Calculated properties

gas-phase abstraction MoHCp(CO)3 + OH → MoCp(CO)3 + H2O | ωB97M-V//ωB97X-D3(BJ) (remark: this method missed its lab check on transition metals' reaction enthalpies) | H(products) − H(reactants) at 298 K -205.6 kJ/mol | Gibbs free energy change for the reaction at 100 °C and 1 bar -213.0 kJ/mol | Gibbs free energy change for the reaction at 200 °C and 1 bar -214.6 kJ/mol | Gibbs free energy change for the reaction at 300 °C and 1 bar -216.0 kJ/mol | Gibbs free energy change for the reaction at 400 °C and 1 bar -217.2 kJ/mol
magnesium–rhodium neutral-atom pair in isolation, lowest electronic state found, positive if the Rh end is positive | scalar-relativistic r²SCAN | electric dipole moment μ(r = 1.8 Å) -0.88 D | electric dipole moment μ(r = 2 Å) -0.99 D | electric dipole moment μ(r = 2.2 Å) -0.85 D
gaseous IrH2⁺, triplet, cation of: iridium dihydride | ωB97X-D3(BJ) | zero-point vibrational energy (ZPVE) 0.338 eV
2×1-reconstructed clean Si(001), reaction Sb (second layer) + Si (top layer) → Sb (top layer) + Si (second layer) (direct exchange between the top two layers; the two bonded atoms swap places directly, with no adatom or vacancy to help), 2.36 nm² cell | r²SCAN+rVV10 (remark: a bare dimer is flat rather than buckled in some state; its electronic state is in doubt) | zero-point vibrational energy correction to the barrier height -0.03 eV
gaseous W(N2), name: (dinitrogen)tungsten | PBE0-D3(BJ)//ωB97X-D3(BJ) (remark: a ground state's spin is unsure) | electronic energy at spin multiplicity 7 referenced to multiplicity 5 -0.05 eV
hydrogen interstitial (H_i) in a-In-Ga-Zn-O with In:Ga:Zn = 5:1:6, 162-atom sample no. 4 | HSE06 (relaxed in HSE06) (remark: a learned potential made the glass; the activation energy is too high, to judge by measurements) | long-range E_m from the lowest-energy site in the +1 charge state 1.06 eV
alpha-Al2O3 in R-3c, Si on Al's site next to a vacancy of O, charge 0, spin 1/2, about C1 symmetry, nucleus: Si with 3 O at 1.78 to 1.93 Å, part of the defect and with the most spin | HSE06 hybrid DFT (remark: this charge is never the stable one; the isotropic part lacks core polarization) | eigenvalue of A(²⁹Si) closest to zero -1688 MHz | middle principal silicon-29 HFC value by magnitude -1690 MHz | largest-magnitude principal component of A(²⁹Si) -1731 MHz
amorphous InGaZnO4, Zn atom (bonded to 4 O; 3.07 Å from the defect) at an O vacancy holding two H (charge +2; as one H on metal and a hydroxyl; the missing O was bonded to 1 In and 2 Ga; nearest metals Ga at 1.9 Å, Ga at 2.1 Å, In at 2.3 Å, Zn at 2.9 Å and Zn at 3.1 Å) | LAK on r²SCAN geometries (remark: such values missed their lab check; a learned potential made the glass; includes a lasting rearrangement of the glass) | ⁶⁷Zn C_Q -24.9 MHz
wurtzite Al0.75Sc0.25N with 8.33% Ga on the cation sublattice, (0001) film at +1% biaxial strain, one quasi-random Al32Sc12Ga4N48 cell, uniform polarization reversal through the layered hexagonal structure | r²SCAN+rVV10 | spontaneous polarization P_s (half the switched charge along c) 112.1 μC cm⁻² | mean anion displacement between the two polarization states, relative to the cations 1.052 Å | effective charge of an anion over its travel -3.04 e
pair of Mg and Hf atoms, each substituting for Al, at the 180° domain wall on the (10-10) plane of wurtzite AlN, the zigzag inversion boundary IDB*, charge 0, defect at (0.333, 0.667, 0) and (-0.667, -0.333, 0) of the non-polar parent's cell, one defect per 93 Å² of wall, wall moving held flat | PBEsol on r²SCAN+rVV10 geometries (remark: not checked against measurements) | overall energy barrier for the domain wall to pass the defect, easier direction 2.997 eV | overall activation energy for the domain wall to cross the defect, harder direction 3.077 eV | E_b of the pristine domain wall (same wall area) 2.868 eV
β-Si3N4(0001) (6.0 NH2/nm², 6.0 NH/nm²) after Cl substitution of 4.0 NH2/nm², 1.50 nm² cell | r²SCAN+rVV10 | ⟨q_Bader⟩ before modification, surface Si sites taking up 1 added Cl 3.22 e | mean net atomic charge (Bader) after modification, surface Si with 1 added Cl neighbors 3.18 e | pre-modification average Si–N back-bond distance (bonds that remain unbroken) at surface Si sites that bind 1 added Cl 1.723 Å | average length of the unbroken Si–N back bonds after surface modification, for surface Si atoms with 1 added Cl attached 1.708 Å
V_O in a-In-Ga-Zn-O (In:Ga:Zn = 2:1:3), 162-atom sample no. 7, Fermi level at the conduction band minimum, against ½O2 | HISS (remark: a learned potential made the glass; not checked against measurements) | ΔE_f of the most stable configuration among the sites, q = +2 3.45 eV | ΔE_f of the most stable configuration among the sites, q = 0 2.99 eV